DFT results

compound & symmetry & case & method & result \\
\hline
gallium nitride (GaN) & - & Rh$_{\mathrm{i}}$ center, charge 0, spin 1/2, about C1 symmetry, nucleus: Ga with 4 N at 1.85 to 1.95 Å, 3.52 Å from the atom with the most spin & HSE & quadrupole coupling eQVzz/h of ⁶⁹Ga -16.8 MHz; field-gradient asymmetry η 0.10; net spin on the atom (in its Voronoi cell) 0.011 electrons; net s spin on the atom (in its PAW sphere) 0.003 electrons; net p spin on the atom (in its PAW sphere) 0.006 electrons; net d spin on the atom (in its PAW sphere) 0.004 electrons \\
beta-Ga2O3 & C2/m & C on O's site next to Fe on Ga's site, charge +3, spin 2, on the Ga site with 6 O at a mean 2.00 Å and the O site with 3 Ga at a mean 1.87 Å, about Cs symmetry, nucleus: Ga with 5 O at 1.88 to 2.03 Å, 3.52 Å from the atom with the most spin, mean of 2 alike & DD-PBE0 on HSE06 geometries & quadrupole coupling eQVzz/h of ⁶⁹Ga 21.8 MHz; net spin on the atom (in its Voronoi cell) 0.003 electrons \\
aluminum nitride (AlN) & - & Ga$_{\mathrm{Al}}$–Zr$_{\mathrm{Al}}$ complex, charge 0, spin 1/2, about Cs symmetry, nucleus: Ga with 4 N at 1.92 to 1.96 Å, part of the defect, 3.32 Å from the atom with the most spin & PBEsol on HSE06 geometries & quadrupole coupling eQVzz/h of ⁶⁹Ga -7.74 MHz; net spin on the atom (in its Voronoi cell) 0.018 electrons \\